## ZrNbVW [F-43m]
DFT (PBEsol) results
calculated energy gap: 0.00 eV

## SnHgCu₂S₄ [I4̄2m], under biaxial strain of -1.5% in the (001) plane
DFT (PBEsol) results
lowest Γ-point phonon frequency excluding acoustic modes (imaginary reported as negative): 45.13 cm⁻¹